With GGA-PBE, we obtain for NiSiP [P21/c, #14] a volume per atom of 13.6 Å³/atom.